Calculated properties

| Formula | Space group | System | Functional | Remark | Result |
|---|---|---|---|---|---|
| Ru(0001) at a terrace loading of 4.0 Cl/nm² | - | etch step *RuO + *Cl → RuOCl(g) (the Ru is an adatom, and takes Cl from the terrace), surface unit cell of 1.01 nm² | r²SCAN+rVV10 | - | r(Ru-Cl) at the TS, bond formed 2.56 angstrom; Ru-Cl interatomic distance at the saddle point, shorter of two bonds the reaction breaks 2.96 angstrom; Ru-Cl distance at the transition state, a bond that the reaction breaks, longer of two 4.01 angstrom; lower bound on the barrier's imaginary frequency along the reaction coordinate at the transition state 80 cm⁻¹ |
| reaction Mo((CH3)3CN)(N(CH3)2)2* → Mo((CH3)3CN)(N(CH3)2)* + N(CH3)2* on Mo(321) | - | - | harmonic transition-state theory on rev-vdW-DF2 | this method missed its lab check on barriers | log10 k<sub>fwd</sub> (s⁻¹) at 200 °C 10.5; log10 k<sub>fwd</sub> (s⁻¹) at 300 °C 10.9; log10 k<sub>fwd</sub> (s⁻¹) at 400 °C 11.2 |
| ScSi(010) | Cmcm | outer planes as cut: Si/Sc/Sc/Si at depths of 0.0/0.6/2.8/3.3 Å, axes: 4.0 × 9.9 × 3.7 Å | optB88-vdW//rev-vdW-DF2 | not checked against measurements | workfunction 4.95 eV |
| fourth transition state in the aqueous cleavage of the Si-N bond of Si(OH)3-N(SiH3)2 (a cluster model of silicon nitride) by two HF | - | 3 further explicit waters, etchant at 1 mol/L, its parts already together, associative path; at this point: Si-N breaks and 2 H transfers | B3LYP-D4/C-PCM | - | d(Si–N) for the bond to the leaving group 2.426 angstrom; imaginary frequency magnitude 195 cm⁻¹ |
| LaNi<sub>4</sub>Si | Cmmm | r2SCAN-relaxed structure, c < a < b | DFT-PBEsol | - | ballistic-limit conductance per cross-sectional area, current crossing the (001) plane 0.629 ×10¹⁵ S/m²; ballistic-limit conductance per cross-sectional area, current crossing the (100) plane 0.522 ×10¹⁵ S/m²; ballistic-limit conductance per cross-sectional area, current crossing the (010) plane 0.703 ×10¹⁵ S/m²; ballistic-limit conductance per cross-sectional area, current crossing the (110) plane 0.587 ×10¹⁵ S/m²; ballistic-limit conductance per cross-sectional area, current crossing the (101) plane 0.587 ×10¹⁵ S/m²; ballistic-limit conductance per cross-sectional area, current crossing the (011) plane 0.668 ×10¹⁵ S/m² |
| fluorinated (-111) surface of monoclinic HfO<sub>2</sub> with 18.3 F atoms per nm² | - | ligand transfer F* + BCl3 → Cl* + BFCl2, which hands Cl to a top Hf atom (originally bonded to 5 F and 3 O), surface unit cell of 1.31 nm² | ωB97M-V//r²SCAN+rVV10 | not checked against measurements; a surface atom is also pulled from its site; the starting site has a lower form; the surface is metastable, as it has a lower form | reaction energy from the separated reactants to the adsorbed products, before desorption -0.14 eV |
| gaseous CoCl2(C2H4) | - | name: dichloro(ethylene)cobalt | ωB97M-V without VV10//ωB97X-D3(BJ) | not checked against measurements | isotropic static electronic polarizability 12.0 Å3 |
| Mg-Hf co-doped wurtzite GaN with 12.5% Mg and 12.5% Hf on the cation sites | - | 0 GPa, Ga<sub>36</sub>Mg<sub>6</sub>Hf<sub>6</sub>N<sub>48</sub> quasirandom supercell, single configuration | DFT-r2SCAN | not checked against measurements | open-circuit longitudinal sound velocity along the c axis 6.81 km/s |
| NF3 adsorbed on TiN(111), with a full layer of O in the places of the next N | - | coverage 1.08 per nm², intact | vdW-DF2 | not checked against measurements; an idealized termination; at best metastable, as a reacted form is lower in r2SCAN+rVV10 | E<sub>ad</sub> (negative values indicate attraction to the surface) -0.19 eV |
| cubic O<sub>3</sub>SrTi | - | molybdenum-for-titanium substitution | r²SCAN with HSE06 band edges | a further charge may be stable | most positive stable charge state 2 e; lowest stable charge state -1 e |
| gas-phase dissociative ionization e⁻ + ZnEt2(PMe3) → ZnEt(PMe3) + C2H5⁺ + 2 e⁻ | - | - | ωB97M-V//ωB97X-D3(BJ) | not checked against measurements | reaction threshold energy from thermochemistry at 0 K 10.86 eV |
| gas-phase oxidative-addition pathway from RhCl(CO) + SiH<sub>2</sub>Cl<sub>2</sub> to Rh(SiH<sub>2</sub>Cl)Cl<sub>2</sub>(CO) | - | - | r²SCAN-D4//ωB97X-D3(BJ) | the same calculation in ωB97M-V missed its lab check on activation energies; a lower saddle may exist | TS enthalpy at 298 K relative to separated reactants (singlet pathway, step 2 of 2) -97.2 kJ/mol |